Within DFT-r2SCAN, trigonal K3NaMo2O8 [P-3m1] is found to have a computed VBM–CBM gap of 5.0 eV. Within PBE+U, Sr2FeIrO6 [C2/m] is found to have a mean atomic volume of 13 Å3/atom. Within DFT-r2SCAN, MgV2O6 [I4/mmm] is found to have a mass per unit volume of 1.49 g cm⁻³ and a cohesive energy per atom of 5.74 eV/atom. Within DFT-PBE, rock-salt vanadium carbide is found to have a magnetization M of 0.0 μ_B/atom. monoclinic Fe2O2(OH)Cl·H2O [P21] was studied in DFT-PBE, where its formation energy per atom equals -1.1 eV/atom. Within r²SCAN+rVV10, K4BiBr [I41/amd] is found to have a computed lowest direct bandgap of 0.40 eV. Within DFT-r2SCAN, orthorhombic TiRuGe [Ima2] is found to have a magnetization M of 0.0 μ_B/atom. Within r²SCAN+rVV10, orthorhombic RaBaPb [Pnma] is found to have a formation energy per atom of -0.7 eV/atom. Within DFT-r2SCAN, Y3Cu2BeAl3 [P-62m] is found to have a bulk modulus B0 of 87 GPa. tetragonal Ca3Zn7Si5 [I4mm] was studied in DFT-r2SCAN, where its formation energy per atom equals -0.3 eV/atom. orthorhombic GdPdAl [Pnma] was studied in DFT-r2SCAN, where its site magnetic moment (max.) equals 7.11 Bohr magnetons, its μ0M equals 0.00 T, its spin polarization ratio at the Fermi energy (absolute value) equals 0.0 % and its energy of the lowest non-ferromagnetic order relative to the ferromagnetic state equals -9 meV per magnetic atom. Within r²SCAN+U, trigonal FeZrCl6 [P312] (remark: the magnetic order is undecided) is found to have a site magnetic moment (max.) of 3.62 Bohr magnetons, a μ0M of 0.22 T and an energy of the lowest non-ferromagnetic order relative to the ferromagnetic state of 0.0 meV per magnetic atom.